Computed values

At the HSE level, a (010)-oriented surface of monoclinic Ba(O₂)₂ (barium superoxide) (P2₁/c) (outermost layer O, subsurface O and Ba, from the bulk band edges) shows an ionization energy of 6.33 eV.

According to r²SCAN, the (311) surface of VIrGe (F-43m) (ending in Ir over Ge, from the bulk band edges) has an ionization energy of 4.84 eV.

According to HSE, a (010)-oriented monoclinic BeSiAsP surface (Cc) (outermost layer BeP, subsurface SiAs, from the bulk band edges) has an ionization energy of 5.79 eV.

According to HSE, a (0001)-oriented trigonal WMoS₄ surface (P3̄m1) (outermost layer S, subsurface W, S, S and Mo, from the bulk band edges) has an ionization energy of 5.54 eV.

At the r²SCAN level, a (010)-oriented surface of orthorhombic Na₃POS₃ (sodium trithiophosphate) (Cmc2₁) (outermost layer Na₂S, subsurface NaS₂, from the bulk band edges) shows an ionization energy of 5.38 eV.

At the HSE level, a (100)-oriented orthorhombic CaLa₂O₄ surface (Pnma) (outermost layer half a plane of Ca, subsurface O, from the bulk band edges) shows an ionization energy of 4.79 eV.

According to r²SCAN, a (310)-oriented monoclinic Sr₂Cu₂S₃ surface (C2/m) (outermost layer Cu, subsurface Sr, from the bulk band edges) has an ionization energy of 3.81 eV.

According to HSE, the (010) surface of Ag2CdZn3Ga2S8 (P1) (ending in Zn2S over S, from the bulk band edges) has an ionization energy of 6.74 eV.

According to r²SCAN, a (001)-oriented β-iron tetraphosphide surface (C2/c) (outermost layer P, subsurface P and Fe, from the bulk band edges) has an ionization energy of 5.86 eV.

According to r²SCAN, a (100)-oriented monoclinic CaCuP₂O₇ surface (P2₁/c) (outermost layer Ca, subsurface O, from the bulk band edges) has an ionization energy of 5.23 eV.

At the HSE level, a (001)-oriented monoclinic Cu₂HgSiTe₂Se₂ surface (C2) (outermost layer half a plane of Hg, subsurface Te, from the bulk band edges) shows an ionization energy of 5.05 eV.

According to HSE, a (001)-oriented monoclinic C₆H₆CdN₈O₄ surface (C2/c) (outermost layer O (out of CO₂N₂), subsurface CON₂ (out of CO₂N₂), H, CNH, NH, CdC₂, NH, CNH, H and CO₂N₂, from the bulk band edges) has an ionization energy of 8.56 eV.